Calculated properties

Compound, Symmetry, Method, Result
Ni₂Cu₃Zn₄, #12, r²SCAN, resistivity times mean free path along worst axis 12.7 ×10⁻¹⁶ Ω m²
Mg₂PdAl₆, #164, r²SCAN, quadrupole coupling size (Pd) 45.9 MHz; highest NQR line (Pd) 13.8 MHz; field gradient Vzz (Al) 0.87 ×10²¹ V/m²; field gradient's asymmetry (Al) 0.42; quadrupole coupling size (Al) 3.08 MHz; highest NQR line (Al) 0.895 MHz
CaMgCu, #14, r²SCAN, formation energy -0.10 eV per atom
Sc₇Pd₂Se₂, #44, r²SCAN, mean Bader basin volume (Sc) 13.9 Å³; mean Bader basin volume (Pd) 35.5 Å³; mean Bader basin volume (Se) 29.6 Å³